Computed values

Q: What does r2SCAN+rVV10 give for As2Ge2PtSi3 (P-1, no. 2)?
A: The D_calc is 6.25 g/cc, the energy above the convex hull of competing phases is 53 meV atom⁻¹ and the cohesive energy is 4.55 eV/atom.